r²SCAN molecular dynamics gives the recoil ejection of SiH from the surface of Si(111) with a monolayer of H in on-top sites (one per top-layer Si) (kick 25° from the outward normal at a random open azimuth to the group SiH as a whole, which has 3 Si-Si bonds to the surface and whose Si lies 1.50 Å below the highest atom, 1.15 nm² cell at 0 K, one trajectory after a recoil of 10.03 eV) an E_kin,⊥(SiH) at t = 7.88 fs of 7.17 eV, an E_kin,⊥(SiH) at t = 15.02 fs of 5.24 eV, an E_kin,⊥(SiH) at t = 24.85 fs of 3.10 eV, an E_kin,⊥(SiH) at t = 37.5 fs of 1.96 eV, an E_kin,⊥(SiH) at t = 52.21 fs of 1.30 eV and an E_kin,⊥(SiH) at t = 71.81 fs of 0.87 eV.